HSE06 gives the (1 0 1) surface of C₁₆H₂₀CoN₁₄S₂ (P1̄) (S termination above H, a half-occupied layer of H₄N₂, 2 C, C₂HN and H, from the bulk band edges) an ionisation energy of 6.2 eV.